DFT results

Compound  Symmetry  Functional  Volumetric mass density [g cm⁻³]  avg. NN distance r_NN [angstrom]  Unit-cell parameter a [angstrom]  Lattice parameter b [angstrom]  Cell parameter along the c axis [angstrom]  Mean Zn-site bond distance (CN = 8) [angstrom]
ZnCdS2O8  Amm2  GGA-PBEsol  4.323  1.586  6.557  6.444  6.726  2.381